Computed values

Task: estimate the r²SCAN result for a (221) slab of Lu2Cu2Sn [P4/mbm].
Answer: workfunction 3.56 eV

Q: What does r²SCAN+U give for CuV2O6 (copper metavanadate) [P-1]?
A: The ρ is 3.93 g/cm^3 and the formation energy ΔE_cp relative to the most competing phases is -7 meV per atom.

Q: What does r²SCAN give for InSb3Se6 [P21/m]?
A: The G is 13 GPa and the E-modulus is 31 GPa.

Q: What does r²SCAN give for full-Heusler Pd2TiSn?
A: The ρ is 9.53 g/cm^3, the formation energy ΔE_cp relative to the most competing phases is 25 meV per atom, the crystal binding energy relative to isolated atoms is 4.64 eV per atom and the D(E_F) is 0.57 per eV per atom.